DFT results

rev-vdW-DF2 gives C2O4Sn [C2/c] (biaxial ε∥ = -1%, (001) plane) a volume of 13.3 Å³ per atom. PBEsol predicts that RuTi4 [I4/m] has a volume of 15.5 Å³ per atom. r2SCAN predicts that Au9MnTa2 [P4/mmm] (remark: doubtful) has a volume of 17.6 Å³ per atom. PBEsol predicts that ordered Sn0.5Ge0.5Pb4 [Imm2] has a volume of 38.6 Å³ per atom. LDA predicts that InScTe2 [P-3m1] has a volume of 28.4 Å³ per atom. MACE-MPA-0 (machine-learned potential) gives BaGeS4Sr [P2_1/m] a volume of 27.5 Å³ per atom. r2SCAN gives Cl6HgMnNa2 [R3] (FM) a volume of 23.9 Å³ per atom. PET-MAD-S 1.6+D3(BJ) (machine-learned potential) gives AsCl3 [R-3] (pressurized to 4 GPa) a volume of 23.0 Å³ per atom. PBEsol gives Co4GaN2Zn [P-6m2] a volume of 9.9 Å³ per atom. PBEsol+D3(BJ) predicts that Br6CeCs2 [P-3m1] has a volume of 33.8 Å³ per atom. PET-OMAD-S (machine-learned potential) predicts that Ga8P4As3Sb [P3m1] has a volume of 22.0 Å³ per atom. MACE-MPA-0 (machine-learned potential) predicts that inverse Heusler Mn2CoGe [F-43m] has a volume of 11.9 Å³ per atom. rVV10 gives CBrN [Pmmn] a volume of 21.2 Å³ per atom. optPBE-vdW predicts that CuMn2NbO6 [R3] has a volume of 11.0 Å³ per atom. r2SCAN gives HfO5Y2 [Cmcm] (biaxial ε∥ = +2.4%, (001) plane) a volume of 15.9 Å³ per atom. MACE-MPA-0 (machine-learned potential) predicts that CrF5Mg [C2/c] has a volume of 12.8 Å³ per atom. PBEsol predicts that Co7Ir2Ni [P3m1] (pressurized to 5 GPa) has a volume of 11.2 Å³ per atom. rev-vdW-DF2 predicts that MoRe2Te6 [C2/m] (pressurized to 8 GPa) has a volume of 21.9 Å³ per atom. PET-MAD-S 1.6 (machine-learned potential) gives Cd4SSeTe2 [I-42m] a volume of 31.0 Å³ per atom. HSE06+D3 gives Bi2Sb2STe5 [P2/m] a volume of 31.9 Å³ per atom. HSE06+D3(BJ) gives ordered PtS1.5Te0.5 [P3m1] (remark: doubtful: it relaxed to a cell whose proportions differ from the given one's by over 8%) a volume of 18.1 Å³ per atom. r2SCAN+rVV10 predicts that C4Cl3CoO4Sn [R3] has a volume of 19.4 Å³ per atom. rev-vdW-DF2 predicts that P2S2Se [R-3m] has a volume of 19.1 Å³ per atom. PBEsol gives AlO3Sb [R3m] a volume of 11.2 Å³ per atom. EAM (force field) predicts that PbPd7 [Fm-3m] (pressurized to 2 GPa) has a volume of 16.1 Å³ per atom. OFR2 predicts that FeB-type GeZr has a volume of 18.5 Å³ per atom. r2SCAN+D3(BJ) gives C8H6Te2 [P2_1/c] a volume of 13.4 Å³ per atom. r2SCAN gives AlMo5Ti [Fmm2] (pressurized to 6 GPa) a volume of 15.2 Å³ per atom. PET-OMat-S (machine-learned potential) gives Ag2HgSiSe3Te [Cm] (-1.5% biaxial strain in the (010) plane) a volume of 27.7 Å³ per atom. PBEsol predicts that Cr2N4TiV [Pmm2] (pressurized to 4.5 GPa) (remark: doubtful) has a volume of 8.5 Å³ per atom. r2SCAN gives CuO5Zn4 [Immm] a volume of 9.7 Å³ per atom. PET-OMat-S (machine-learned potential) predicts that Pb5CdSn2Te8 [Cm] has a volume of 34.0 Å³ per atom.